DFT results

At the r2SCAN level, Sc substituting for Ta in LiNbO3-type LiO₃Ta (remark: this charge state isn't settled) shows a closest scandium–oxygen distance, charge state -2 of 2.04 Å and a Sc off-site displacement, q = -2 of 0.00 Å.